Calculated properties

HSE06+SOC predicts that an InGaN (In content 18.75%)/In₀.₁₂₅Al₀.₆₂₅Ga₀.₂₅N heterostructure, pseudomorphic on GaN(10−10) has a band offset CBM(In₀.₁₂₅Al₀.₆₂₅Ga₀.₂₅N) − CBM(In₀.₁₈₇₅Ga₀.₈₁₂₅N) of 0.776 eV, a computed energy gap of In₀.₁₈₇₅Ga₀.₈₁₂₅N of 2.48 eV and a computed energy gap of In₀.₁₂₅Al₀.₆₂₅Ga₀.₂₅N of 3.74 eV.
HSE06+SOC predicts that In0.1875Al0.125Ga0.6875As/GaAs0.3125P0.6875 on GaAs(001) has a band offset CBM(GaAs₀.₃₁₂₅P₀.₆₈₇₅) − CBM(In₀.₁₈₇₅Al₀.₁₂₅Ga₀.₆₈₇₅As) of 0.230 eV, a band offset VBM(In₀.₁₈₇₅Al₀.₁₂₅Ga₀.₆₈₇₅As) − VBM(GaAs₀.₃₁₂₅P₀.₆₈₇₅) of 0.197 eV, a computed energy gap of In₀.₁₈₇₅Al₀.₁₂₅Ga₀.₆₈₇₅As of 1.23 eV and a computed energy gap of GaAs₀.₃₁₂₅P₀.₆₈₇₅ of 1.66 eV.
HSE06+SOC gives Si0.25Ge0.65625Sn0.09375/Ge on Si0.25Ge0.65625Sn0.09375(110) a band offset CBM(Ge) − CBM(Si₀.₂₅Ge₀.₆₅₆₂₅Sn₀.₀₉₃₇₅) of -0.0937 eV and a computed energy gap of Ge of 0.628 eV.
HSE06+SOC gives In0.25Al0.75As0.125Sb0.875/In0.6875Ga0.3125As0.5625Sb0.4375 on GaSb(001) a band offset CBM(In₀.₆₈₇₅Ga₀.₃₁₂₅As₀.₅₆₂₅Sb₀.₄₃₇₅) − CBM(In₀.₂₅Al₀.₇₅As₀.₁₂₅Sb₀.₈₇₅) of -1.14 eV, a band offset VBM(In₀.₂₅Al₀.₇₅As₀.₁₂₅Sb₀.₈₇₅) − VBM(In₀.₆₈₇₅Ga₀.₃₁₂₅As₀.₅₆₂₅Sb₀.₄₃₇₅) of -0.0620 eV, a computed energy gap of In₀.₂₅Al₀.₇₅As₀.₁₂₅Sb₀.₈₇₅ of 1.37 eV and a computed energy gap of In₀.₆₈₇₅Ga₀.₃₁₂₅As₀.₅₆₂₅Sb₀.₄₃₇₅ of 0.178 eV.
HSE06+SOC gives an InAs/AlSb heterostructure, pseudomorphic on InAs₀.₆₈₇₅P₀.₃₁₂₅(001) a band offset CBM(AlSb) − CBM(InAs) of 1.26 eV, a band offset VBM(InAs) − VBM(AlSb) of -0.257 eV, a computed energy gap of InAs of 0.310 eV and a computed energy gap of AlSb of 1.32 eV. In experiments on the interface of AlSb with InAs, the conduction band offset is 1.35 eV (AlSb's edge is the higher, InAs Gamma minimum to AlSb X minima). In experiments on the interface of InAs with AlSb, the valence band offset is 0.11 eV (AlSb's edge is the higher, 300 K).
HSE06+SOC predicts that an InGaSb (In content 12.5%)/In₀.₃₁₂₅Al₀.₅₆₂₅Ga₀.₁₂₅Sb heterostructure, pseudomorphic on GaSb(001) has a band offset CBM(In₀.₃₁₂₅Al₀.₅₆₂₅Ga₀.₁₂₅Sb) − CBM(In₀.₁₂₅Ga₀.₈₇₅Sb) of 0.528 eV, a band offset VBM(In₀.₁₂₅Ga₀.₈₇₅Sb) − VBM(In₀.₃₁₂₅Al₀.₅₆₂₅Ga₀.₁₂₅Sb) of 0.176 eV, a computed energy gap of In₀.₁₂₅Ga₀.₈₇₅Sb of 0.453 eV and a computed energy gap of In₀.₃₁₂₅Al₀.₅₆₂₅Ga₀.₁₂₅Sb of 1.16 eV.
HSE06+SOC predicts that GaAs/Al0.4375Ga0.5625As0.0625P0.9375 on GaAs(001) has a band offset CBM(Al₀.₄₃₇₅Ga₀.₅₆₂₅As₀.₀₆₂₅P₀.₉₃₇₅) − CBM(GaAs) of -0.0403 eV, a band offset VBM(GaAs) − VBM(Al₀.₄₃₇₅Ga₀.₅₆₂₅As₀.₀₆₂₅P₀.₉₃₇₅) of 0.530 eV, a computed energy gap of GaAs of 1.30 eV and a computed energy gap of Al₀.₄₃₇₅Ga₀.₅₆₂₅As₀.₀₆₂₅P₀.₉₃₇₅ of 1.79 eV.
HSE06+SOC predicts that an InAsP (P content 81.25%)/In₀.₃₇₅Al₀.₆₂₅As₀.₆₈₇₅Sb₀.₃₁₂₅ heterostructure, pseudomorphic on InP(001) has a band offset CBM(In₀.₃₇₅Al₀.₆₂₅As₀.₆₈₇₅Sb₀.₃₁₂₅) − CBM(InAs₀.₁₈₇₅P₀.₈₁₂₅) of 0.593 eV, a band offset VBM(InAs₀.₁₈₇₅P₀.₈₁₂₅) − VBM(In₀.₃₇₅Al₀.₆₂₅As₀.₆₈₇₅Sb₀.₃₁₂₅) of -0.429 eV, a computed energy gap of InAs₀.₁₈₇₅P₀.₈₁₂₅ of 1.17 eV and a computed energy gap of In₀.₃₇₅Al₀.₆₂₅As₀.₆₈₇₅Sb₀.₃₁₂₅ of 1.33 eV.
HSE06+SOC predicts that a Hg₀.₅₆₂₅Cd₀.₄₃₇₅S₀.₇₅Se₀.₂₅/Hg₀.₀₆₂₅Cd₀.₈₁₂₅Mg₀.₁₂₅S₀.₈₁₂₅Se₀.₁₈₇₅ heterostructure, pseudomorphic on InP(001) has a band offset CBM(Hg₀.₀₆₂₅Cd₀.₈₁₂₅Mg₀.₁₂₅S₀.₈₁₂₅Se₀.₁₈₇₅) − CBM(Hg₀.₅₆₂₅Cd₀.₄₃₇₅S₀.₇₅Se₀.₂₅) of 0.728 eV, a band offset VBM(Hg₀.₅₆₂₅Cd₀.₄₃₇₅S₀.₇₅Se₀.₂₅) − VBM(Hg₀.₀₆₂₅Cd₀.₈₁₂₅Mg₀.₁₂₅S₀.₈₁₂₅Se₀.₁₈₇₅) of 0.412 eV, a computed energy gap of Hg₀.₅₆₂₅Cd₀.₄₃₇₅S₀.₇₅Se₀.₂₅ of 0.860 eV and a computed energy gap of Hg₀.₀₆₂₅Cd₀.₈₁₂₅Mg₀.₁₂₅S₀.₈₁₂₅Se₀.₁₈₇₅ of 2.00 eV.
HSE06+SOC gives an AlGaP (Al content 68.75%)/AlP heterostructure, pseudomorphic on AlP(001) a band offset CBM(AlP) − CBM(Al₀.₆₈₇₅Ga₀.₃₁₂₅P) of -0.173 eV, a band offset VBM(Al₀.₆₈₇₅Ga₀.₃₁₂₅P) − VBM(AlP) of 0.201 eV, a computed energy gap of Al₀.₆₈₇₅Ga₀.₃₁₂₅P of 2.22 eV and a computed energy gap of AlP of 2.25 eV.
HSE06+SOC gives an InSb/AlSb heterostructure, pseudomorphic on In₀.₆₂₅Ga₀.₃₇₅Sb(110) a band offset CBM(AlSb) − CBM(InSb) of 0.554 eV, a band offset VBM(InSb) − VBM(AlSb) of 0.510 eV and a computed energy gap of AlSb of 1.18 eV.
HSE06+SOC gives an InAlSb (In content 6.25%)/AlGaSb (Al content 43.75%) heterostructure, pseudomorphic on GaSb(001) a band offset CBM(Al₀.₄₃₇₅Ga₀.₅₆₂₅Sb) − CBM(In₀.₀₆₂₅Al₀.₉₃₇₅Sb) of -0.0825 eV, a band offset VBM(In₀.₀₆₂₅Al₀.₉₃₇₅Sb) − VBM(Al₀.₄₃₇₅Ga₀.₅₆₂₅Sb) of -0.200 eV, a computed energy gap of In₀.₀₆₂₅Al₀.₉₃₇₅Sb of 1.40 eV and a computed energy gap of Al₀.₄₃₇₅Ga₀.₅₆₂₅Sb of 1.12 eV.
a dielectric-dependent hybrid+SOC predicts that a BaHf₀.₅Ge₀.₅O₃/BaSn₀.₅Ti₀.₅O₃ heterostructure, pseudomorphic on Ba₀.₅Pb₀.₅Sn₀.₅Ti₀.₅O₃(001) (remark: this method failed a lab check: barrier for electrons) has a band offset CBM(BaSn₀.₅Ti₀.₅O₃) − CBM(BaHf₀.₅Ge₀.₅O₃) of -1.38 eV.
HSE06+SOC gives a ZnS/ZnSTe (Te content 50%) heterostructure, pseudomorphic on ZnS₀.₇₅Te₀.₂₅(001) a band offset CBM(ZnS₀.₅Te₀.₅) − CBM(ZnS) of 0.183 eV, a band offset VBM(ZnS) − VBM(ZnS₀.₅Te₀.₅) of -1.30 eV, a computed energy gap of ZnS of 3.12 eV and a computed energy gap of ZnS₀.₅Te₀.₅ of 2.01 eV.
HSE06+SOC predicts that In0.375Ga0.625As/In0.625Al0.1875Ga0.1875As on In0.375Al0.625As(001) has a band offset CBM(In₀.₆₂₅Al₀.₁₈₇₅Ga₀.₁₈₇₅As) − CBM(In₀.₃₇₅Ga₀.₆₂₅As) of 0.102 eV, a band offset VBM(In₀.₃₇₅Ga₀.₆₂₅As) − VBM(In₀.₆₂₅Al₀.₁₈₇₅Ga₀.₁₈₇₅As) of 0.0473 eV, a computed energy gap of In₀.₃₇₅Ga₀.₆₂₅As of 0.726 eV and a computed energy gap of In₀.₆₂₅Al₀.₁₈₇₅Ga₀.₁₈₇₅As of 0.876 eV.
HSE06+SOC predicts that a CdMgTe (Cd content 56.25%)/HgCdTe (Hg content 43.75%) heterostructure, pseudomorphic on CdTe(001) has a band offset CBM(Hg₀.₄₃₇₅Cd₀.₅₆₂₅Te) − CBM(Cd₀.₅₆₂₅Mg₀.₄₃₇₅Te) of -0.927 eV, a band offset VBM(Cd₀.₅₆₂₅Mg₀.₄₃₇₅Te) − VBM(Hg₀.₄₃₇₅Cd₀.₅₆₂₅Te) of -0.497 eV, a computed energy gap of Cd₀.₅₆₂₅Mg₀.₄₃₇₅Te of 1.94 eV and a computed energy gap of Hg₀.₄₃₇₅Cd₀.₅₆₂₅Te of 0.516 eV.
HSE06+SOC predicts that an In₀.₁₂₅Al₀.₆₂₅Ga₀.₂₅As₀.₃₁₂₅Sb₀.₆₈₇₅/AlGaSb (Al content 81.25%) heterostructure, pseudomorphic on GaSb(001) has a band offset CBM(Al₀.₈₁₂₅Ga₀.₁₈₇₅Sb) − CBM(In₀.₁₂₅Al₀.₆₂₅Ga₀.₂₅As₀.₃₁₂₅Sb₀.₆₈₇₅) of 0.159 eV, a band offset VBM(In₀.₁₂₅Al₀.₆₂₅Ga₀.₂₅As₀.₃₁₂₅Sb₀.₆₈₇₅) − VBM(Al₀.₈₁₂₅Ga₀.₁₈₇₅Sb) of -0.0339 eV, a computed energy gap of In₀.₁₂₅Al₀.₆₂₅Ga₀.₂₅As₀.₃₁₂₅Sb₀.₆₈₇₅ of 1.25 eV and a computed energy gap of Al₀.₈₁₂₅Ga₀.₁₈₇₅Sb of 1.37 eV.
HSE06+SOC gives CdSe/CdS0.5Se0.5 on ZnTe(001) a band offset CBM(CdS₀.₅Se₀.₅) − CBM(CdSe) of 0.0540 eV, a band offset VBM(CdSe) − VBM(CdS₀.₅Se₀.₅) of 0.194 eV, a computed energy gap of CdSe of 1.38 eV and a computed energy gap of CdS₀.₅Se₀.₅ of 1.63 eV.
HSE06+SOC predicts that a HgCdS (Hg content 43.75%)/GaAs₀.₁₂₅P₀.₃₁₂₅Sb₀.₅₆₂₅ heterostructure, pseudomorphic on Hg₀.₄₃₇₅Cd₀.₅₆₂₅S(110) (remark: this method failed a lab check: barrier for electrons) has a band offset CBM(GaAs₀.₁₂₅P₀.₃₁₂₅Sb₀.₅₆₂₅) − CBM(Hg₀.₄₃₇₅Cd₀.₅₆₂₅S) of 0.899 eV.
HSE06+SOC predicts that GaAs0.125Sb0.875/In0.125Al0.3125Ga0.5625As0.125Sb0.875 on AlAs0.25Sb0.75(001) has a band offset CBM(In₀.₁₂₅Al₀.₃₁₂₅Ga₀.₅₆₂₅As₀.₁₂₅Sb₀.₈₇₅) − CBM(GaAs₀.₁₂₅Sb₀.₈₇₅) of 0.239 eV, a band offset VBM(GaAs₀.₁₂₅Sb₀.₈₇₅) − VBM(In₀.₁₂₅Al₀.₃₁₂₅Ga₀.₅₆₂₅As₀.₁₂₅Sb₀.₈₇₅) of 0.0652 eV, a computed energy gap of GaAs₀.₁₂₅Sb₀.₈₇₅ of 0.581 eV and a computed energy gap of In₀.₁₂₅Al₀.₃₁₂₅Ga₀.₅₆₂₅As₀.₁₂₅Sb₀.₈₇₅ of 0.885 eV.
HSE06+SOC predicts that a GaAsP (P content 56.25%)/GaAsP (P content 12.5%) heterostructure, pseudomorphic on GaAs(001) has a band offset CBM(GaAs₀.₈₇₅P₀.₁₂₅) − CBM(GaAs₀.₄₃₇₅P₀.₅₆₂₅) of -0.185 eV, a band offset VBM(GaAs₀.₄₃₇₅P₀.₅₆₂₅) − VBM(GaAs₀.₈₇₅P₀.₁₂₅) of -0.125 eV, a computed energy gap of GaAs₀.₄₃₇₅P₀.₅₆₂₅ of 1.71 eV and a computed energy gap of GaAs₀.₈₇₅P₀.₁₂₅ of 1.40 eV.
HSE06+SOC predicts that an Al₀.₀₆₂₅Ga₀.₉₃₇₅As₀.₈₁₂₅Sb₀.₁₈₇₅/Al₀.₇₅Ga₀.₂₅As₀.₈₇₅Sb₀.₁₂₅ heterostructure, pseudomorphic on In₀.₅₆₂₅Al₀.₄₃₇₅P(001) has a band offset CBM(Al₀.₇₅Ga₀.₂₅As₀.₈₇₅Sb₀.₁₂₅) − CBM(Al₀.₀₆₂₅Ga₀.₉₃₇₅As₀.₈₁₂₅Sb₀.₁₈₇₅) of 0.242 eV, a band offset VBM(Al₀.₀₆₂₅Ga₀.₉₃₇₅As₀.₈₁₂₅Sb₀.₁₈₇₅) − VBM(Al₀.₇₅Ga₀.₂₅As₀.₈₇₅Sb₀.₁₂₅) of 0.411 eV, a computed energy gap of Al₀.₀₆₂₅Ga₀.₉₃₇₅As₀.₈₁₂₅Sb₀.₁₈₇₅ of 1.07 eV and a computed energy gap of Al₀.₇₅Ga₀.₂₅As₀.₈₇₅Sb₀.₁₂₅ of 1.72 eV.
HSE06+SOC gives CdTe/Zn0.3125Cd0.0625Mg0.625Te on Hg0.5Mg0.5Te(001) a band offset CBM(Zn₀.₃₁₂₅Cd₀.₀₆₂₅Mg₀.₆₂₅Te) − CBM(CdTe) of 0.680 eV, a band offset VBM(CdTe) − VBM(Zn₀.₃₁₂₅Cd₀.₀₆₂₅Mg₀.₆₂₅Te) of 0.363 eV, a computed energy gap of CdTe of 1.26 eV and a computed energy gap of Zn₀.₃₁₂₅Cd₀.₀₆₂₅Mg₀.₆₂₅Te of 2.31 eV.
HSE06+SOC gives a GaSb/InAlSb (In content 12.5%) heterostructure, pseudomorphic on In₀.₁₈₇₅Al₀.₈₁₂₅Sb(001) a band offset CBM(In₀.₁₂₅Al₀.₈₇₅Sb) − CBM(GaSb) of 0.682 eV, a band offset VBM(GaSb) − VBM(In₀.₁₂₅Al₀.₈₇₅Sb) of 0.460 eV, a computed energy gap of GaSb of 0.305 eV and a computed energy gap of In₀.₁₂₅Al₀.₈₇₅Sb of 1.45 eV.